1. a-SiO₂ with an OH site density of 4.1 sites/nm², reaction O-H* + MoO2Br2 → O-MoO2Br* + HBr at a full inhibitor layer of acetic acid (bound by AcOH + OH* → C2H3O2* + H2O; 3.4 per nm²), 1.45 nm² periodic slab, gas held at 10 Pa: transition-state theory on r2SCAN+rVV10 (remark: not checked against measurements; one patch of a glass that a learned potential made; the slab has a lower form; with estimated vibrations) activation energy of the reaction from the adsorbed state, from the local Arrhenius slope at 400 °C 1.53 eV, log10 of the prefactor of the reaction from the adsorbed state in s⁻¹ at 400 °C 13.2, log10 of the first-order rate constant for reaction of the adsorbed species, in s⁻¹, at 400 °C 1.8, log10(k_rev/s⁻¹) at 400 °C 4.9, Arrhenius activation energy for desorption of the gaseous product at 400 °C 0.25 eV, base-10 logarithm of the Arrhenius A factor for release of the gaseous product from the surface, in s⁻¹, at 400 °C 14.7
2. a-TiO₂ with an OH site density of 4.1 sites/nm², reaction O-H* + Ru(EtCp)(NC4H4) → O-Ru(EtCp)* + pyrrole (Ru(EtCp)(NC4H4) = (ethylcyclopentadienyl)(pyrrolyl)ruthenium), 1.46 nm² periodic slab, gas held at 10 Pa: transition-state theory on r2SCAN+rVV10 (remark: this method missed its lab check on sticking probabilities; one patch of a glass that a learned potential made; with estimated vibrations) activation energy of the reaction from the adsorbed state, from the local Arrhenius slope at 250 °C 1.03 eV, log10 of the prefactor of the reaction from the adsorbed state in s⁻¹ at 250 °C 13.2, log10 of the first-order rate constant for reaction of the adsorbed species, in s⁻¹, at 250 °C 3.3, log10(k_rev/s⁻¹) at 250 °C 6.3, log10 of the reactive sticking coefficient at 250 °C -0.2
3. Ru(0001) (clean surface), reaction Ru(EtCp)(dmpd) → C14H19Ru* + H* (by C-H scission; Ru(EtCp)(dmpd) = (2,4-dimethylpentadienyl)(ethylcyclopentadienyl)ruthenium), 1.01 nm² periodic slab, gas held at 10 Pa: transition-state theory on optB88-vdW//r2SCAN+rVV10 (remark: r2SCAN+rVV10 missed its lab check on sticking probabilities; a lower path may exist; crowded by its periodic images; the adsorbed molecule has a nearly broken bond) activation energy of the reaction from the adsorbed state, from the local Arrhenius slope at 250 °C 1.51 eV, log10 of the first-order rate constant for reaction of the adsorbed species, in s⁻¹, at 250 °C 0.0
4. amorphous Si₃N₄ film surface with NH₂ and NH site densities of 4.3 and 4.3 nm⁻², respectively, reaction [C2H3O2]* + Mo(MeCp)(CO)2(NO) → [C2H3O2]Mo(MeCp)(CO)(NO)* + CO (Mo(MeCp)(CO)2(NO) = dicarbonyl(methylcyclopentadienyl)(nitrosyl)molybdenum) at a full inhibitor layer of acetic acid (bound by AcOH + NH2* → C2H3O2* + NH3; 4.3 per nm²), 1.16 nm² periodic slab, gas held at 10 Pa: transition-state theory on rev-vdW-DF2//r2SCAN+rVV10 (remark: not checked against measurements; an unconfirmed saddle; its edge-sharing tetrahedra may be unusually reactive; one patch of a glass that a learned potential made; the slab has a lower form; with estimated vibrations) activation energy of the reaction from the adsorbed state, from the local Arrhenius slope at 250 °C 1.89 eV, log10 of the first-order rate constant for reaction of the adsorbed species, in s⁻¹, at 250 °C -5.9, log10(k_rev/s⁻¹) at 250 °C 7.4, log10 of the reactive sticking coefficient at 250 °C -17.6
5. Cu(100) (clean surface), reaction aniline → NHPh* + H* (by N-H scission), 1.01 nm² periodic slab, gas held at 10 Pa: transition-state theory on r2SCAN+rVV10 (remark: this method missed its lab check on sticking probabilities) activation energy of the reaction from the adsorbed state, from the local Arrhenius slope at 250 °C 1.00 eV, log10 of the prefactor of the reaction from the adsorbed state in s⁻¹ at 250 °C 12.9, log10 of the first-order rate constant for reaction of the adsorbed species, in s⁻¹, at 250 °C 3.2, log10(k_rev/s⁻¹) at 250 °C 2.8, log10 of the reactive sticking coefficient at 250 °C -1.2
6. a-HfO₂ with an OH site density of 6.7 sites/nm², reaction [C5H7O2]* + Ru(tmm)(CO)3 → [C5H7O2]Ru(tmm)(CO)2* + CO (Ru(tmm)(CO)3 = tricarbonyl(trimethylenemethane)ruthenium) at a full inhibitor layer of acetylacetone (enol) (bound by Hacac + OH* → C5H7O2* + H2O; 3.3 per nm²), 1.19 nm² periodic slab, gas held at 10 Pa: transition-state theory on ωB97M-V//r2SCAN+rVV10 (remark: not checked against measurements; one patch of a glass that a learned potential made; with estimated vibrations) activation energy of the reaction from the adsorbed state, from the local Arrhenius slope at 250 °C 2.14 eV, log10 of the first-order rate constant for reaction of the adsorbed species, in s⁻¹, at 250 °C -7.4, log10(k_rev/s⁻¹) at 250 °C 8.4, log10 of the reactive sticking coefficient at 250 °C -20.2
7. bare TiN(100), reaction MoO2Cl2 → MoO2Cl* + Cl* at a full inhibitor layer of aniline (bound by aniline → C6H6N* + ½ H2; 4.5 per nm²), less one molecule per cell,, 1.78 nm² cell, gas at 10 Pa: transition-state theory on optB88-vdW//r2SCAN+rVV10 (remark: not checked against measurements; with estimated vibrations) activation energy of the reaction from the adsorbed state, from the local Arrhenius slope at 400 °C 0.75 eV, log10 of the first-order rate constant for reaction of the adsorbed species, in s⁻¹, at 400 °C 7.6, log10(k_rev/s⁻¹) at 400 °C 12.2, log₁₀ of the forward reaction rate per surface site (s⁻¹) at 400 °C, back reaction ignored 4.2
8. a-Al₂O₃ with an OH site density of 7.2 sites/nm², reaction O-H* + MoO2Cl2 → O-MoO2Cl* + HCl at a full inhibitor layer of iodoethane (bound by EtI + H* → C2H5* + HI; 4.5 per nm²), less one molecule per cell,, 1.11 nm² periodic slab, gas held at 10 Pa: transition-state theory on HSE06-D3(BJ)//r2SCAN+rVV10 (remark: not checked against measurements; one patch of a glass that a learned potential made; the slab has a lower form; with estimated vibrations) activation energy of the reaction from the adsorbed state, from the local Arrhenius slope at 400 °C 0.78 eV, log10 of the first-order rate constant for reaction of the adsorbed species, in s⁻¹, at 400 °C 7.2, log10(k_rev/s⁻¹) at 400 °C 9.1, log10 of the reactive sticking coefficient at 400 °C -1.7
9. W(110) (clean surface), reaction ZrCl4 → ZrCl3* + Cl* at a full inhibitor layer of aniline (bound by aniline → C6H6N* + ½ H2; 2.0 per nm²), less one molecule per cell,, 1.48 nm² periodic slab, gas held at 10 Pa: transition-state theory on rev-vdW-DF2//r2SCAN+rVV10 (remark: not checked against measurements; with estimated vibrations) activation energy of the reaction from the adsorbed state, from the local Arrhenius slope at 250 °C 0.29 eV, log10 of the first-order rate constant for reaction of the adsorbed species, in s⁻¹, at 250 °C 10.3, log10(k_rev/s⁻¹) at 250 °C 12.7, log₁₀ of the forward reaction rate per surface site (s⁻¹) at 250 °C, back reaction ignored 4.2
10. Mo(110) (clean surface), reaction SiH3(NiPr2) → SiH2(NiPr2)* + H* (SiH3(NiPr2) = (diisopropylamino)silane) at a full inhibitor layer of butanethiol (bound by BuSH → C4H9S* + ½ H2; 5.9 per nm²), less one molecule per cell,, 1.54 nm² periodic slab, gas held at 10 Pa: transition-state theory on rev-vdW-DF2//r2SCAN+rVV10 (remark: not checked against measurements; from a constrained structure, not a true saddle; the top may be a constrained point on the way into the layer; with estimated vibrations) activation energy of the reaction from the adsorbed state, from the local Arrhenius slope at 250 °C 1.40 eV, log10 of the first-order rate constant for reaction of the adsorbed species, in s⁻¹, at 250 °C -1.4, log10 of the reactive sticking coefficient at 250 °C -16.1
11. bare C54 TiSi₂(001) surface, reaction MoCl5 → MoCl4* + Cl* at a full inhibitor layer of trimethoxy(propyl)silane (bound by Si(nPr)(OMe)3 → SiC5H13O2* + CH3O*; 1.3 per nm²), less one molecule per cell,, 1.57 nm² periodic slab, gas held at 10 Pa: transition-state theory on r2SCAN+rVV10 (remark: not checked against measurements; from a constrained structure, not a true saddle; the slab has a lower form; with estimated vibrations) activation energy of the reaction from the adsorbed state, from the local Arrhenius slope at 400 °C 0.17 eV, log10 of the prefactor of the reaction from the adsorbed state in s⁻¹ at 400 °C 13.2, log10 of the first-order rate constant for reaction of the adsorbed species, in s⁻¹, at 400 °C 11.9, log10(k_rev/s⁻¹) at 400 °C 9.5, log₁₀ of the forward reaction rate per surface site (s⁻¹) at 400 °C, back reaction ignored 4.1
12. Si(100) (2×1) reconstructed surface with every dimer atom capped by one H, reaction Ru(cymene)(chd) → Ru(cymene)* + chd (Ru(cymene)(chd) = (1,3-cyclohexadiene)(p-cymene)ruthenium), 1.18 nm² periodic slab, gas held at 10 Pa: transition-state theory on rev-vdW-DF2//r2SCAN+rVV10 (remark: this method missed its lab check on sticking probabilities; a lower path may exist; crowded by its periodic images) activation energy of the reaction from the adsorbed state, from the local Arrhenius slope at 250 °C 1.41 eV, log10 of the first-order rate constant for reaction of the adsorbed species, in s⁻¹, at 250 °C -0.6, log10 of the reactive sticking coefficient at 250 °C -12.7